## α-cristobalite SiO2(101) with 4.9 single silanols per nm², etch step (*CH2)Si(CH3)3 + HCl(g) → *CH3 + SiCl(CH3)3(g) (HCl breaking the last Si-C back bond), 1.63 nm² cell
r2SCAN+rVV10 results
highest occupied level of the slab (before the step, relative to vacuum): -7.14 eV
lowest unoccupied level of the slab (before the step, relative to vacuum): -1.37 eV
highest occupied level of the slab (after the step, with any gaseous product gone, relative to vacuum): -7.97 eV
lowest unoccupied level of the slab (after the step, with any gaseous product gone, relative to vacuum): -1.39 eV